compound	system	functional	remark	share of the conduction band edge on V [%]	spin splitting of the conduction band edge (minority minus majority) [eV]
V-doped β-Ga<sub>2</sub>O<sub>3</sub> (C2/m, 8.33% of Ga sites substituted, 3.2×10²¹ cm⁻³)	periodically repeated neutral dopants, site with 6 O neighbors, r2SCAN lattice constants of the pristine host, no SOC	LAK on r2SCAN geometries	not checked against measurements	5.7	0.034